First-principles data

CsFeSiO₄ [P31c] / r2SCAN+U / density ρ 3.87 g/cc
UOI [P4/nmm] / r2SCAN+D4 / volume 25.3 Å^3/atom
InCrTeO₆ [P4₂nm] / DFT-r2SCAN / enthalpy of formation -1.69 eV atom⁻¹
LiFeSi₂O₆ [Cc] / r2SCAN+U / enthalpy of formation -2.56 eV atom⁻¹
CsLuF₄ (cesium lutetium fluoride) [P6₃/mmc] / DFT-HSE06 / net magnetic moment μ 0.00 Bohr magnetons per atom
PbLuAgF₆ (lead lutetium silver fluoride) [P6̄] / DFT-HSE06 / enthalpy of formation -2.92 eV atom⁻¹
HfTi₂N₃I₃ [Pmmn] / r2SCAN+rVV10 / enthalpy of formation -1.47 eV atom⁻¹
intermetallic Gd₂Ir₅Be₂Sn [P4/mbm] / DFT-r2SCAN / volume 15.6 Å^3/atom